We ran HISS on substitutional B on the Si site near the interface of nitrided SiO$_{2}$ on 4H-SiC(11$\bar{2}$0) (1.9 Å deep in the 4H-SiC, measured from interface 1) (remark: one site in one model; the same calculation in HSE06 missed its lab check) and found that its (+1/0) charge transition level above the VBM of 4H-SiC is 0.40 eV and its (0/-1) charge transition level above the VBM of 4H-SiC is 1.08 eV.